Calculated properties

Calculations on K2NaGaAs2 (Ibam) with PBE (remark: without LO-TO splitting) yield a highest phonon wavenumber at q = 0 (without LO–TO splitting) of 214 1/cm.